DFT results

Task: estimate the r²SCAN result for Au2BrCl in Cmm2 (temperature: 300, carriers: holes, doping: 19).
Answer: AMSET hole mobility along the second-best axis at 300 K 60 cm²/(V s), Fröhlich scattering fraction for holes in the impurity-free crystal at 300 K 91 %, AMSET-calculated mobility at 300 K for a hole concentration of 10¹⁹ cm⁻³ 55 cm²/(V s), AMSET electrical conductivity at 300 K for a hole concentration of 10¹⁹ cm⁻³ 87 S/cm, valence-band deformation potential 2.1 eV and AMSET input high-frequency relative permittivity 5.4